DFT (PBEsol) predicts that the hcp Ru (11-22)[1-100] symmetrical tilt grain boundary containing F (1.06 solute atoms per nm²) (remark: the same calculation in r2SCAN missed its lab check) has a lowest segregation energy E_seg,min with respect to the most stable solute site in bulk Ru (negative if bound) of -0.99 eV.